Simulation summary

Task: estimate the PET-OMat-S (machine-learned potential) result for Nb3Mo2CrC4N2 (C2/m, #12) (remark: not the ground state).
Answer: Hill shear modulus 147.3 GPa, VRH Young's modulus 372.1 GPa, maximum zone-centre vibrational frequency of the computational cell 666.8 cm^-1, ΔE_mix vs. C2/m Nb3Mo2CrN6 and C2/m Nb3Mo2CrC6 -10.89 meV/atom, Poisson's ratio from the Hill-averaged bulk and shear moduli 0.263 and polycrystalline longitudinal sound velocity 7.733 km s⁻¹

Task: estimate the r²SCAN+D3(BJ) result for Y-site Ca in SrY2O4 (Fd-3m, #227) (1 of 8 replaced).
Answer: ΔE_sub 4.36 eV

Task: estimate the r2SCAN result for O substituting for S in La3Se2S (P-3m1) (1 in 4).
Answer: lattice parameter a 4.212 Å, unit-cell parameter c 10.41 Å, doped-site bond distance d_avg, averaged over the 6 nearest neighbours 2.731 Å and ΔV_atom/V_atom -2.695 %

Task: estimate the HSE06 result for Y-site Mo in β-Y2Si2O7 (C2/m, #12) (1 of 6 replaced).
Answer: theoretical width of the largest electronic gap close to EF 3.915 eV, theoretical E_LUMO − E_HOMO 3.915 eV and net spin magnetisation per cell 3 Bohr magnetons

Q: What does HSE06 give for a neutral Po self-interstitial in Pb2Bi2S3Po2 (P-3m1, #164) (36-atom host supercell)?
A: The theoretical width of the largest electronic gap close to EF is 0.342 eV and the theoretical E_LUMO − E_HOMO is 0.000 eV.

Q: What does r2SCAN give for HfIrCoAl (I-4m2, #119)?
A: The net spin moment is 0.25 μB/atom.

Task: estimate the r2SCAN result for a neutral Mn-on-Sc antisite defect in Sc3Zr3MnAs2 (P31m, #157) (27-atom host supercell).
Answer: N(E) within ~0.4 eV of EF 0.836 states/eV per atom, spin polarization P close to the Fermi level 10.08 %, net spin magnetisation per cell 7.129 Bohr magnetons and highest spin magnetic moment among all atomic sites 3.870 Bohr magnetons

Task: estimate the r2SCAN result for La2YIn3Se6 (C2/m, #12).
Answer: volume per atom 30.8 A^3/atom

Task: estimate the r2SCAN result for a neutral Al vacancy defect (site 2 of 3) in CaCu6Al6 (C2/m, #12) (26-atom host supercell).
Answer: N(E) within ~0.4 eV of EF 0.326 states/eV per atom

Q: What does PBEsol give for a (101)-oriented Zr4NiP surface (P4/mcc, #124) (slab thickness = 8.1 Å)?
A: The work function is 3.51 eV.

Task: estimate the BEEF-vdW result for Zr5Ru4Cu (P4/mmm, #123).
Answer: theoretical energy gap 0.00 eV

Q: What does optB86b-vdW give for a nanosheet of Hf2VS4Se2 (C2/m, #12) (2 monolayers)?
A: The work function is 5.92 eV.

Q: What does PBEsol give for O-site S (site 4 of 4) in Ruddlesden–Popper Sr4Cr3O10 (x_S = 10%) (remark: not the ground state)?
A: The N(E) within ~0.4 eV of EF is 0.452 states/eV per atom, the spin polarization P close to the Fermi level is 82.61 %, the net spin magnetisation per cell is 5.882 Bohr magnetons and the highest spin magnetic moment among all atomic sites is 1.693 Bohr magnetons.

Q: What does PBEsol+DMFT give for Fe4Pd2Pt3 (Fmm2, #42)?
A: The largest screened d-shell local moment in the paramagnetic phase is 2.743 Bohr magnetons and the largest unscreened (instantaneous) d-shell local moment is 2.918 Bohr magnetons.

Task: estimate the r²SCAN+SOC result for HfTiAs (I4/mmm, #139).
Answer: N(E) within ~0.4 eV of EF 0.512 states/eV per atom

Task: estimate the MVS result for Nb-site Mo (site 3 of 7) in TiNb7Al4C4 (P3m1, #156) (x_Mo = 14.3%).
Answer: N(E) within ~0.4 eV of EF 0.366 states/eV per atom

Task: estimate the HSE06 result for the (001) surface of CaLa5Au6 (Immm) (15.7 Å film).
Answer: work function 2.74 eV

Q: What does LDA give for a (110)-oriented BaRu2O8 surface (C2/m, #12) (slab thickness = 9.4 Å)?
A: The work function is 5.69 eV.

Task: estimate the MS0 result for a (10-11)-oriented Ca4Ga2Al surface (R-3m, #166) (slab thickness = 8.7 Å) (remark: doubtful: it includes the strain energy of another functional's geometry).
Answer: specific surface energy 0.80 J/m^2

Q: What does GAM give for a neutral Ge-on-I antisite (next to 1 Ge and 2 Sr) in a sheet of SrGe2I6 (27-atom cell)?
A: The CBM depth below vacuum is 4.47 eV.

Q: What does HSE06 give for the (110) surface of Zr2ZnIn (P4/mmm) (4.3 Å film)?
A: The work function is 3.70 eV.

Task: estimate the LDA result for a (110)-oriented WTiO4 surface (Pmc2_1, #26) (slab thickness = 7.2 Å).
Answer: valence band maximum below the vacuum level 4.95 eV

Task: estimate the r2SCAN result for C-site F in CrHfCN (P4/mmm, #123) (1 of 8 replaced) (remark: doubtful: it includes the strain energy of another functional's geometry).
Answer: ΔE_sub -2.67 eV

Q: What does PBEsol give for Si-site Sn in Ir2Si (Pnma, #62) (1 of 8 replaced)?
A: The ΔE_sub is 2.34 eV.